Task: estimate the rev-vdW-DF2 result for Mo(HI)NI adsorbed on Mo/N-terminated β-Mo2N(001) (remark: some starts fell apart, so it may be short-lived).
Answer: shortest Mo-N distance (adsorbate Mo, surface N) 2.15 angstrom, shortest Mo(adsorbate)–Mo(surface) bond length 2.29 angstrom, shortest I-Mo distance (adsorbate I, surface Mo) 2.89 angstrom, shortest N-Mo distance (adsorbate N, surface Mo) 2.00 angstrom, longest Mo-I bond length in the adsorbate 2.91 angstrom and I–H bond length in the adsorbate 1.67 angstrom